Cl$_{\mathrm{O}}$ (site 1 of 2) in In$_{2}$Cu$_{3}$ScO$_{6}$ (C2/m, No. 12) (1 in 18) was studied in r2SCAN (remark: doubtful: it includes the strain energy of another functional's geometry), where its substitution energy equals 3.33 eV.
Within MACE-MPA-0 (machine-learned potential), Ga$_{\mathrm{Li}}$ (next to 4 Li, 1 Na and 3 Sc) in ScLi$_{6}$Na (R$\bar{3}$m, No. 166) (1 in 24) is found to have a substitution energy of -1.50 eV.
Within SevenNet-l3i5 (machine-learned potential), P$_{\mathrm{Te}}$ in Hg$_{5}$S$_{4}$Te (I$\bar{4}$m2, No. 119) (1 in 5) is found to have a substitution energy of 0.48 eV.
Within optB88-vdW, Bi$_{\mathrm{Sn}}$ (next to 1 Ge and 3 Si) in Sn$_{2}$GeSi (R3m, No. 160) (1 in 14) (remark: doubtful: it includes the strain energy of another functional's geometry) is found to have a substitution energy of 0.59 eV.
Within PBE, Sb substituting for Zn in Cd3ZnS4 (P3m1) (under -2.4% of biaxial strain in the (0001) plane (on the ordered crystal's own axes), 1 in 4) (remark: doubtful: it includes the strain energy of another functional's geometry) is found to have a substitution energy of 3.28 eV.
O$_{\mathrm{N}}$ (site 3 of 4) in α-silicon nitride (1 in 16) was studied in PBE, where its substitution energy equals 0.77 eV.
Within PBE, Pb substituting for Bi (site 1 of 2) in ScBi2GaO6 (R3) (1 in 8) (remark: doubtful: it includes the strain energy of another functional's geometry) is found to have a substitution energy of 1.20 eV.
Within PBEsol, Ag$_{\mathrm{Pb}}$ in SnPb (R$\bar{3}$m, No. 166) (1 in 16) is found to have a substitution energy of 0.00 eV.
Ba$_{\mathrm{La}}$ in AlScYLaO$_{6}$ (R3, No. 146) (1 in 4) was studied in PBE, where its substitution energy equals 4.09 eV.
Se$_{\mathrm{Br}}$ in CuBrI (P$\bar{4}$m2, No. 115) (1 in 8) was studied in PBE+D3(BJ), where its substitution energy equals 1.32 eV.
Ga$_{\mathrm{Li}}$ in LiCu$_{2}$Ni (P4/mmm, No. 123) (1 in 8) was studied in PBEsol (remark: doubtful: it includes the strain energy of another functional's geometry), where its substitution energy equals -1.17 eV.
Sb$_{\mathrm{Pb}}$ in PbTiS$_{2}$Se$_{2}$ (P3m1, No. 156) (1 in 4) was studied in LDA (remark: doubtful: it includes the strain energy of another functional's geometry), where its substitution energy equals -0.61 eV.
Within PET-MAD-S 1.6+D3(BJ) (machine-learned potential), Zn substituting for Sb in CsRbAgSbCl6 (F-43m) (1 in 4) is found to have a substitution energy of -1.13 eV.
Within PBE+D3, Ag$_{\mathrm{Zn}}$ in zinc-blende ZnTe (1 in 16) (remark: doubtful: it includes the strain energy of another functional's geometry) is found to have a substitution energy of 1.24 eV.
Ge$_{\mathrm{Ga}}$ in IGZO (InGaZnO$_{4}$) (R3m, No. 160) (1 in 4) was studied in PBE+D3(BJ) (remark: doubtful: it includes the strain energy of another functional's geometry), where its substitution energy equals 1.75 eV.
In$_{\mathrm{Ge}}$ in a sheet of GST124 (GeSb$_{2}$Te$_{4}$) (1 in 4) was studied in LDA (remark: doubtful: it includes the strain energy of another functional's geometry), where its substitution energy equals -0.21 eV.
Within r2SCAN, Hf$_{\mathrm{Ta}}$ in NbTaN$_{2}$ (Cmc2$_{1}$, No. 36) (1 in 8) (remark: doubtful) is found to have a substitution energy of -0.22 eV.
Within SevenNet-l3i5 (machine-learned potential), Al$_{\mathrm{Si}}$ (site 2 of 2) in ZrHfSi$_{2}$O$_{8}$ (I$\bar{4}$m2, No. 119) (1 in 6) is found to have a substitution energy of 2.37 eV.
Si$_{\mathrm{As}}$ (next to 2 Cd and 2 Sb) in Cd$_{2}$SbTaAs$_{4}$ (Pmm2, No. 25) (1 in 16) was studied in PBEsol, where its substitution energy equals 0.52 eV.
Pb substituting for Al (4-fold site) in CsAl3 (F222) (1 in 18) was studied in r2SCAN, where its substitution energy equals -0.03 eV.
Sb substituting for Ge in WGeSi (I4mm) (1 in 9) was studied in optB88-vdW (remark: doubtful: it includes the strain energy of another functional's geometry), where its substitution energy equals 1.73 eV.
Within PBEsol, Ga$_{\mathrm{Al}}$ in Al$_{4}$CuIr (I422, No. 97) (1 in 16) is found to have a substitution energy of 0.28 eV.
Bi$_{\mathrm{S}}$ (site 2 of 2) in tungsten sulfoselenide (WSeS) (P$\bar{6}$m2, No. 187) (1 in 12) was studied in LDA (remark: doubtful: it includes the strain energy of another functional's geometry), where its substitution energy equals 3.01 eV.
Within PBEsol, Ga$_{\mathrm{Ge}}$ (site 2 of 2) in a sheet of GeAsSe (1 in 8) is found to have a substitution energy of 0.44 eV.
P$_{\mathrm{Sb}}$ (7-fold site) in molybdenum antimonide (Mo$_{3}$Sb$_{7}$) (Im$\bar{3}$m, No. 229) (1 in 28) was studied in LDA (remark: doubtful: it includes the strain energy of another functional's geometry), where its substitution energy equals -0.11 eV.
Within PBE+D3, As$_{\mathrm{Se}}$ in GeSSe (P3m1, No. 156) (1 in 9) (remark: doubtful: it includes the strain energy of another functional's geometry) is found to have a substitution energy of 1.06 eV.
Within MACE-MPA-0 (machine-learned potential), Sb$_{\mathrm{Nb}}$ in WNbS$_{2}$Se$_{2}$ (P$\bar{6}$m2, No. 187) (1 in 4) (remark: doubtful: it includes the strain energy of another functional's geometry) is found to have a substitution energy of 3.65 eV.
Te substituting for Br in LiBr (I4/mmm) (under +2% of biaxial strain in the (001) plane, 1 in 16) was studied in PBEsol (remark: doubtful: it includes the strain energy of another functional's geometry), where its substitution energy equals 3.37 eV.
Within PBE, Ge$_{\mathrm{As}}$ in AlInPAs (R3m, No. 160) (1 in 7) (remark: doubtful: it includes the strain energy of another functional's geometry) is found to have a substitution energy of 1.80 eV.
Nb substituting for V in Ti2TaVSi4 (Pmm2) (1 in 4) was studied in PBE, where its substitution energy equals -0.20 eV.
Within PBEsol, I substituting for Se in a sheet of GeSb2SeTe3 (1 in 4) is found to have a substitution energy of -0.17 eV.
P$_{\mathrm{Si}}$ (site 1 of 7) in GeSi$_{7}$ (Pm, No. 6) (1 in 28) was studied in AM05 (remark: doubtful: it includes the strain energy of another functional's geometry), where its substitution energy equals 0.27 eV.